First-principles data

r²SCAN predicts that α-Ga2O3 (R-3c) with W on 1.56% of the Ga sites (6.5×10²⁰ cm⁻³) (periodic array of neutral dopants, at the undoped r2SCAN lattice, site symmetry 3) (remark: not checked against measurements) has a mean nearest-neighbour distance of tungsten of 2.087 Å, a distance from W to its closest neighboring atom of 2.063 Å, a max. W NN distance of 2.111 Å, a distance of W from the ideal lattice position of 0.05 Å, a magnetic moment per dopant atom of 2.93 μB and an average nearest-neighbor distance of the replaced atom in the undoped crystal of 1.999 Å.